YTi2AlC (P4/mmm) | DFT (r2SCAN) (remark: doubtful: the cell and its end members may not have kept one structure) | formation energy referenced to the Pm-3m phases of Y3AlC and Ti3AlC 156.3 meV atom⁻¹